DFT results

When Rb7InTe4 (space group R-3m) is calculated with r2SCAN+rVV10, the atomic volume is 49 Å3/atom.
When BaAg7FeV7F48 (space group C2/m) is calculated with r2SCAN, the atomic volume is 15 Å3/atom.
We ran r2SCAN+rVV10 on LiCuF₆ (space group R3̄) and found that its atomic volume is 10 Å3/atom.
When Ni5O8 (space group R-3m) is calculated with r2SCAN+U+rVV10, the atomic volume is 10 Å3/atom.